Computed values

- rubidium hexabromotitanate(IV) [Fm-3m, cubic], (331) surface plane, top layer 2 Br (out of RbBr3), then RbBr (out of RbBr3) and Ti: r²SCAN+rVV10 surface energy γ 0.19 J/m^2
- (10-11) lanthanum chromite surface [R-3c, rhombohedral], top layer a half-occupied layer of LaO, then O: r²SCAN+U surface energy γ 1.95 J/m^2
- Na2TmWO4(PO4) [Ibca], (011) surface, ending in Na over Tm: r2SCAN surface energy γ 0.71 J/m^2
- (010) Cu3Mo2O9 surface [P-1, triclinic], top layer O, then O and Mo: r2SCAN surface energy γ 0.47 J/m^2
- ErIrSn [P-62m], (10-10) surface, ending in Er over Ir: r2SCAN surface energy γ 1.49 J/m^2
- (10-1) Zr2NiP surface [P21/m, monoclinic], top layer NiP, then 2 Zr: r2SCAN surface energy γ 1.81 J/m^2
- (311) pyrite-type lead dioxide surface [Pa-3, cubic], top layer O, then Pb2O2: r2SCAN surface energy γ 0.85 J/m^2
- (01-12) Mo6SbS8 surface [R-3, rhombohedral], top layer S, then a half-occupied layer of S and Mo: r2SCAN surface energy γ 0.50 J/m^2
- (010) NaHSO4·H2O surface [Cc, monoclinic], top layer HO, then H: r2SCAN surface energy γ 0.21 J/m^2
- (100) AgSnF5 surface [C2/c, monoclinic], top layer F, then F and AgSnF: r2SCAN surface energy γ 0.22 J/m^2
- YCr2SiC [Cmcm], (100) surface, ending in YCr2SiC over YCr2SiC: r2SCAN surface energy γ 2.06 J/m^2
- (101) orthorhombic PdSn surface, top layer Sn, then Pd2Sn: r2SCAN surface energy γ 1.05 J/m^2
- Bi4MnS7 [C2/m], (31-1) surface, ending in S over Bi: r2SCAN surface energy γ 0.29 J/m^2
- (210) zinc germanium nitride surface [P21/c, monoclinic], top layer N, then GeN (out of ZnGeN2), Zn (out of ZnGe), Ge (out of ZnGe), ZnN (out of ZnGeN2) and N: r2SCAN surface energy γ 1.47 J/m^2
- (10-12) SrMg2P2 surface [P-3m1, trigonal], top layer a half-occupied layer of Sr, then Mg: r2SCAN surface energy γ 0.85 J/m^2
- (001) BiN2F3 surface [P21/m, monoclinic], top layer N, then N: r²SCAN+rVV10 surface energy γ 0.10 J/m^2
- (010) FeAlF5 surface [Immm, orthorhombic], top layer F, then FeAlF3: r²SCAN+U surface energy γ 0.69 J/m^2
- (0001) Hf3MoC4 surface [R-3m, rhombohedral], top layer a half-occupied layer of Mo, then C: r2SCAN surface energy γ 3.13 J/m^2
- (001) cesium tetrachlorozincate surface [Pnma, orthorhombic], top layer Cs, then 2 Cl: r²SCAN+rVV10 surface energy γ 0.18 J/m^2
- (010) C10H12MnN2O6 surface [C2/c, monoclinic], top layer 2 H (out of O2H2), then 2 O (out of O2H2) and 2 H: r²SCAN+rVV10 surface energy γ 0.35 J/m^2
- (100) iridium ditelluride surface [C2/m, monoclinic], top layer Te, then Ir: r2SCAN surface energy γ 0.59 J/m^2
- (100) Fe5CoGe6 surface [P2/m, monoclinic], top layer 0.5 Ge (out of FeGe3), then a half-occupied layer of FeCo, FeGe2.5 (out of FeGe3) and 2 Fe: r2SCAN surface energy γ 1.53 J/m^2
- Nb3As [P42/n], (110) surface, ending in Nb over Nb and Nb: r2SCAN surface energy γ 1.66 J/m^2
- (01-1) triclinic rubidium niobate surface, top layer a half-occupied layer of Rb, then O: r2SCAN surface energy γ 0.32 J/m^2